| compound | space group | case | theory | result |
|---|---|---|---|---|
| Co₂Pt₄AuCu | P4mm | biaxially strained by +3% in the (110) plane, cell otherwise fixed | r2SCAN | density of states N(E) averaged over approximately E_F ± 0.2 eV 0.752 states/eV per atom; spin polarisation near the Fermi level -50.51 %; max. atomic spin moment m_s 2.295 μ_B; strain energy 30.85 meV atom⁻¹; ⟨σ_∥⟩ (tension positive) 10.52 GPa |
| C₄Si | R3m | -2.4% [0001] uniaxial strain | r2SCAN | V/N 7.4 A^3/atom |
| Ga₆P₂AsSb₃ | P3m1 | - | vdW-DF-C09 | formation energy per atom -0.16 eV per atom |
| RuB | P-6m2 | at 1.5 GPa | r2SCAN | V/N 10.0 A^3/atom |
| PbSnMgTe3 | Imm2 | - | HSE06 | largest Sn–ligand distance in the first coordination shell 3.284 Å |
| Ru₂CoAl₃ | P4/mmm | - | LAK | calculated E_g 0.00 eV |
| RbCr5S8 | C2/m | - | PBEsol+U | net magnetization 1.07 μB/atom |
| RuSb | Pnma | - | PBEsol | density of states N(E) averaged over approximately E_F ± 0.2 eV 0.981 states/eV per atom |
| H₆NiO₃F₃ | R3m | - | PET-OMat-S (machine-learned potential) | C44 4.35 GPa; ν_VRH 0.383; longitudinal sound velocity v_l (polycrystalline) 4.543 km s⁻¹; S-wave velocity of the polycrystalline material 1.980 km s⁻¹; elastic Debye temperature θ_D 323.0 K |
| CdHgMn2S4 | I-42m | - | PBEsol | net magnetization 1.25 μB/atom |
| Ba₃ZnP₂O | P4/mmm | - | PBEsol | directionally averaged hole effective mass (harmonic mean) 0.298 m₀; Hill shear modulus 10.78 GPa; Young's modulus E in the Hill approximation 29.63 GPa; C11 58.75 GPa; C12 23.53 GPa |
| ScPd₂Ga₄ | R3̄m | -2% [112̄0] uniaxial strain | PBEsol | density of states N(E) averaged over approximately E_F ± 0.2 eV 0.340 states/eV per atom; strain energy 2.348 meV atom⁻¹; stress along the uniaxial loading direction (positive for tension) -2.276 GPa |